Calculated properties

compound	case	theory	remark	desorption energy E_des (gaseous product) [eV]
α-cristobalite SiO₂(101) terminated by 4.9 non-geminal single silanol groups per nm²	reaction O-Mn(iPr-amd)* + NH3 → O-Mn(NH2)* + HiPr-amd (co-reactant's ligand exchange; following O-H* + Mn(iPr-amd)2 → O-Mn(iPr-amd)* + HiPr-amd; the grafted Mn is bonded to one O and one OH of the surface; iPr-amd = N,N'-diisopropylacetamidinato), surface cell area 1.63 nm²	HSE06-D3(BJ)//r2SCAN+rVV10	not checked against measurements; includes a rearrangement after desorption; other bonds change too	-0.05